HSE06 on r2SCAN geometries gives an O atom (neighbours Ga at 1.86 Å (which has 4 O), In at 2.14 Å (4 O), In at 2.14 Å (5 O); 2.61 Å from the defect) at an O vacancy (charge +1; the missing O was bonded to 2 In, 1 Ga and 1 Zn; nearest metals Ga at 1.9 Å, Zn at 2.0 Å, In at 2.2 Å, In at 2.3 Å and Ga at 3.7 Å) in a-InGaZnO4 cooled at a rate of 270 × 10¹² K/s (remark: not checked against measurements; a learned potential made the glass; it may ionize in a larger cell; this form is never the stable one in HSE06) an isotropic hyperfine interaction constant of the ¹⁷O nucleus of -146 MHz, a ¹⁷O hyperfine principal value (smallest in magnitude) of -139 MHz, an intermediate-magnitude principal component of the oxygen-17 hyperfine interaction of -142 MHz and a ¹⁷O HFC tensor principal value of greatest magnitude of -156 MHz.